{"compound": "Mg4CoSTe4", "space_group": "I-4", "method": "B3PW91", "largest spin moment on one atom [μB]": 2.472}
{"compound": "PbMn6Te7", "space_group": "R3m", "method": "DFT-r2SCAN", "largest spin moment on one atom [μB]": 4.462}